| Formula | Symmetry | Functional | ΔE_f [eV/atom] |
|---|---|---|---|
| Sn3FeY | #38 | r2SCAN meta-GGA | -0.2 |
| RbPuGeTe3 | P21/m | r2SCAN+rVV10 | -1.0 |